## hexagonal Pt$_4$GeSn (#187)
DFT-PBEsol results
ΔH$_f$: -0.3 eV per atom

## TlScSe2 (R-3m)
rev-vdW-DF2 results
cell volume per atom: 26 Å³/atom